Computed values

vdW-DF-C09 run on Hf2TaS2Se4 (P3m1) finished: computed bandgap energy = 0.00 eV
HSE06 hybrid DFT run on RuCoCu2Al6 (P3m1) finished: second-order elastic constant C33 = 284.5 GPa, second-order elastic constant C44 = 78.03 GPa, Poisson's ratio (Voigt–Reuss–Hill average) = 0.247, polycrystalline longitudinal sound velocity = 6.824 km/s, polycrystalline transverse sound velocity = 3.954 km/s, elastic Debye temperature θ_D = 535.4 K
GGA-PBEsol run on Ga2Al3P5 (Cm), +1.5% uniaxial strain along [100], other dimensions held finished: computed minimum direct band gap = 1.884 eV
r2SCAN meta-GGA run on BeMg3Se2Te2 (Pmm2) finished: Hill shear modulus = 18.98 GPa, Hill Young's modulus E_H = 50.37 GPa, Poisson's ratio (Voigt–Reuss–Hill average) = 0.327, polycrystalline longitudinal sound velocity = 4.411 km/s, polycrystalline transverse sound velocity = 2.237 km/s
PET-OMat-S (machine-learned potential) run on RuCoCu2Al2 (Fmm2) (remark: doubtful: it relaxed to a cell whose proportions differ from the given one's by over 8%) finished: lowest ω_opt(Γ) (< 0 if imaginary) = -63.45 cm⁻¹
MACE-MPA-0 (machine-learned potential) run on MgSb2O6 (magnesium antimonate) (P-31m) finished: lowest ω_opt(Γ) (< 0 if imaginary) = 120.7 cm⁻¹
GGA-PBEsol run on Eu4Sn3S2Te5 (Cm) finished: magnetization M = 2.00 Bohr magnetons per atom
r2SCAN meta-GGA run on Hg6S2Se3Te (Pm) finished: average Hg-site bond length (4 nearest neighbors) = 2.675 angstrom
r²SCAN-L run on Nb2WS4Te2 (P3m1) (remark: doubtful: it includes the strain energy of another functional's geometry) finished: ΔE_f = -0.80 eV per atom
r2SCAN meta-GGA run on Sc4GeTe3 (Pm-3m) finished: cell parameter a = 5.801 angstrom, D_calc = 5.404 g/cm^3, average distance from each atom to its closest neighbor = 2.900 angstrom, shortest Ge–neighbor distance in the first coordination shell = 2.900 angstrom, d_max from Ge to its first coordination shell = 2.900 angstrom
SevenNet-l3i5 (machine-learned potential) run on UBi (uranium monobismuthide) (Fm-3m) finished: second-order elastic constant C11 = 156.1 GPa, second-order elastic constant C12 = -1.90 GPa, second-order elastic constant C44 = -2.45 GPa
SG4 run on MoNb2Se3Te3 (P3m1) finished: DOS within ~0.2 eV of E_F = 0.615 states/eV per atom
GGA-PBEsol run on NbVPd6 (P-6m2) finished: DOS within ~0.2 eV of E_F = 0.762 states/eV per atom, spin polarisation of the electronic states near the Fermi level = 19.60 %, largest atomic spin magnetic moment = 1.274 Bohr magnetons
GGA-PBEsol run on SrPdNiGa5 (Imm2) finished: ΔE_f = -0.51 eV per atom
r2SCAN meta-GGA run on SrFeRhAs2 (C2) finished: mean atomic volume = 19.0 A^3/atom
rev-vdW-DF2 run on InSiTe3 (P-31m) finished: computed minimum direct band gap = 0.568 eV
TM run on MoSeTe (P1) finished: DOS within ~0.4 eV of E_F = 0.306 states/eV per atom
GGA-PBEsol run on MoWRh2Co4 (Amm2) finished: DOS within ~0.2 eV of E_F = 0.744 states/eV per atom, spin polarisation of the electronic states near the Fermi level = -4.35 %, largest atomic spin magnetic moment = 0.479 Bohr magnetons
r²SCAN+SOC run on Ti2ZrSe2Te4 (P3m1), -1.6% biaxial strain in the (0001) plane finished: DOS within ~0.2 eV of E_F = 0.471 states/eV per atom
rev-vdW-DF2 run on TaPt2Ni (I-4m2) finished: computed bandgap energy = 0.00 eV
r2SCAN meta-GGA run on Bi2Sb2Se3Te3 (Imm2) finished: mean atomic volume = 30.3 A^3/atom
rev-vdW-DF2 run on NbSnS4 (Pmmn) finished: DOS within ~0.4 eV of E_F = 0.510 states/eV per atom
r²SCAN+rVV10 run on Nb4V2Mo3 (P-3m1) finished: DOS within ~0.2 eV of E_F = 1.031 states/eV per atom
r2SCAN meta-GGA run on TiO2 (P63/mmc) finished: D_calc = 1.816 g/cm^3, average distance from each atom to its closest neighbor = 1.810 angstrom, cell parameter a = 5.915 angstrom, cell parameter along the c axis = 9.643 angstrom, average Ti-site bond length (4 nearest neighbors) = 1.810 angstrom; vs lab value: TiO2 (rutile, P42/mnm): density 4.26 g/cm³ (white pigment)
GGA-PBEsol run on Al5PSb4 (R3m), +1% biaxial strain in the (0001) plane finished: strain energy per atom = 1.977 meV/atom, mean in-plane stress σ_∥ (positive = tensile) = 1.169 GPa
HSE06 hybrid DFT run on AgAuNiSn (P3m1) finished: B_0 = 93 GPa
rVV10 run on Sr3Bi2O4Te2 (R-3m) finished: computed minimum direct band gap = 1.172 eV
LAK run on La2PbHfO6 (R3) finished: ΔE_f = -3.34 eV per atom
r2SCAN meta-GGA run on Cu2CdSnS4 (copper cadmium tin sulphide) (C2) finished: D_calc = 4.761 g/cm^3, average distance from each atom to its closest neighbor = 2.350 angstrom; vs lab value: Cu2CdSnS4 (tetragonal, I-42m): density 4.766 g/cm³ (X-ray density)
r2SCAN meta-GGA run on TiAu4 (Pnma), +0.75% biaxial strain in the (001) plane finished: cell parameter a = 5.018 angstrom, lattice constant b = 4.852 angstrom, cell parameter along the c axis = 14.08 angstrom, D_calc = 16.19 g/cm^3, average distance from each atom to its closest neighbor = 2.775 angstrom, shortest Au–neighbor distance in the first coordination shell = 2.761 angstrom
r2SCAN meta-GGA run on Ga4BN4As (R3m), at 1 GPa finished: cell parameter a = 3.012 angstrom, cell parameter along the c axis = 47.84 angstrom, D_calc = 5.576 g/cm^3, average distance from each atom to its closest neighbor = 1.869 angstrom
GGA-PBEsol run on InAl5As3Bi3 (P3m1), on the lattice of InAl5As3Sb3 finished: second-order elastic constant C44 = 23.49 GPa, Poisson's ratio (Voigt–Reuss–Hill average) = 0.317, polycrystalline longitudinal sound velocity = 4.154 km/s, polycrystalline transverse sound velocity = 2.151 km/s, elastic Debye temperature θ_D = 239.1 K